DFT results

- AlGa3P2As2 (space group Cm, No. 8), (010) face, film thickness 9.8 Å: DFT (PBEsol) ionization potential 5.20 eV